Calculations on the (100) surface plane of LaYBi (P4/nmm) (thickness t = 11.5 Å) with r²SCAN+SOC (remark: doubtful: it includes the strain energy of another functional's geometry) yield a surface formation energy of 0.9 J m⁻².

With DFT-r2SCAN, we obtain for a neutral Co-on-Fe antisite defect (next to 6 Fe) in Nb₃Fe₇CoAl (P3m1) (supercell size: 36 atoms) (remark: not the ground state) an avg. 1NN radial relaxation around the defect (+ outward, − inward) of -0.013 Å and a largest displacement of a host atom of 0.014 Å.

Calculations on the (010) surface plane of Nb₂AsP (Imm2) (thickness t = 10.2 Å) with DFT-r2SCAN yield a mean nearest-neighbor separation of 2.517 Å, a height difference between the highest and lowest nuclei in the film of 8.822 Å and a shortest interatomic distance d_min of 2.368 Å.

Calculations on a neutral Nb-on-Ti antisite defect (next to 6 N) in Ti₂Nb₂CN₃ (P4/mmm) (supercell size: 32 atoms) with DFT-r2SCAN yield a DOS within ~0.4 eV of EF of 0.428 states/eV per atom.

With DFT-r2SCAN, we obtain for LaNi₃Si₂ (P6₃/mmc) a ΔHf of -0.7 eV/atom.

Calculations on Mo substituting for Ti in TiS2 (I41/amd) (1 in 8) with optB88-vdW (remark: doubtful: it includes the strain energy of another functional's geometry) yield a substitution energy of 2.5 eV.

With HSE06+D3(BJ), we obtain for C₃Se₂Cl₄ (P2₁/m) a computed width of the largest electronic gap close to EF of 2.533 eV and a computed gap between the highest occupied and lowest unoccupied levels of 2.533 eV.

With DFT-r2SCAN, we obtain for the (100) surface plane of Li₂BaAs₂ (I4/mmm) (thickness t = 9.0 Å) an electron affinity χ of 2.4 eV.

With PBEsol+DMFT, we obtain for the (100) surface of Pr2Fe2O3Se2 (I4/mmm) (3.9 Å film) a largest long-lived d-shell local moment in the paramagnetic state of 3.782 μ_B and a largest instantaneous d-shell magnetic moment of 3.819 μ_B.

Calculations on SrCuNiF₆ (C2) with DFT-PBEsol yield a maximum site-projected spin moment of 1.719 μ_B.

With r²SCAN+rVV10, we obtain for a neutral vacant Bi site in cubic potassium bismuthide (potassium-rich, 32 atoms/cell) (remark: doubtful: it includes the strain energy of another functional's geometry) a formation enthalpy of 1.3 eV.

Calculations on NaC (Immm) with r²SCAN+D3(BJ)-ATM yield a computed width of the largest electronic gap close to EF of 3.774 eV and a computed gap between the highest occupied and lowest unoccupied levels of 3.774 eV.

Calculations on the (100) surface plane of In₄AlP₄Sb (I-4m2) (thickness t = 6.3 Å) with MS0 yield a DOS within ~0.2 eV of EF of 0.105 states/eV per atom.

Calculations on an atomically thin sheet of In₂Si₂TeS₅ with DFT-r2SCAN yield an electron effective mass of 0.60 m_e.

Calculations on Zr2Ti4TaMoGe4 (I4mm) with DFT-r2SCAN yield a ΔHf of -0.6 eV/atom.

Calculations on Ga₂GeS (I-42d) with DFT-r2SCAN yield a hole effective mass mh* harmonically averaged over directions of 0.254 m_e.

With DFT-PBEsol, we obtain for a neutral Al vacancy (next to 6 Al, 3 Cu and 3 Ti) in Ti2CuAl (P3m1) (32-atom cell, from the pure elements) a formation enthalpy of 2.3 eV.

With PET-OMat-S (machine-learned potential), we obtain for a Ga-for-Sn substitution in SnSb₂Te₄ (R-3m) (1 of 4 replaced) (remark: doubtful: it includes the strain energy of another functional's geometry) a substitution energy of 0.2 eV.

Calculations on O substituting for N (site 3 of 4) in HfTi5N6 (P4/mmm) (1 in 24) with DFT-HSE06 yield a DOS within ~0.4 eV of EF of 0.320 states/eV per atom.

With N12, we obtain for a neutral native I interstitial in K₂LaO₆I (Fm-3m) (supercell size: 40 atoms) a computed width of the largest electronic gap close to EF of 1.656 eV and a computed gap between the highest occupied and lowest unoccupied levels of 0.000 eV.

Calculations on the (110) surface of HfTi2V2N5 (I4/mmm) (8.5 Å film) with DFT-PBEsol yield a vacuum work function of 3.0 eV.

Calculations on ZrW₂Cr₂MoN₆ (P312) with MS-PBEl yield a DOS within ~0.4 eV of EF of 0.537 states/eV per atom.

With WC, we obtain for a neutral In-on-Bi antisite defect in Bi₂InSe₄I (C2/m) (24 atoms per supercell, pure elements as reference) (remark: doubtful: it includes the strain energy of another functional's geometry) a formation enthalpy of 0.3 eV.

Calculations on Ga2Al2PSb3 (Cm) with DFT-r2SCAN yield an electron effective mass of 0.13 m_e.

Calculations on the (11-20) surface plane of BaCu₂In (R-3m) (thickness t = 6.7 Å) with HISS+SOC yield a computed energy band gap of 0.0 eV.

With WC, we obtain for the (0001) surface plane of 1T-Li₂NiO₂ (thickness t = 4.9 Å) an electron affinity χ of 1.2 eV.

With r²SCAN+SOC, we obtain for Ta substituting for Sc in ScZrGa4 (Imm2) (25% Ta) a DOS within ~0.4 eV of EF of 0.290 states/eV per atom.

Calculations on the (001) surface plane of epsilon-Au₃In (thickness t = 20.5 Å) with DFT-PBEsol yield a surface formation energy of 0.7 J m⁻².

With DFT-HSE06, we obtain for LiRhS₂ (P-3m1) a volume of 16 Å3/atom.

Calculations on FeCu₄Se₃S (Cm) with PBEsol+DMFT yield a computed energy band gap of 0.0 eV.

With DFT-r2SCAN, we obtain for Pd₆CuGa (P4/mmm) an a-axis lattice constant of 5.463 Å and a unit-cell edge length c of 3.860 Å.

Calculations on Pu2Zn3Ga (R-3m) with DFT-r2SCAN yield a ΔHf of -0.4 eV/atom.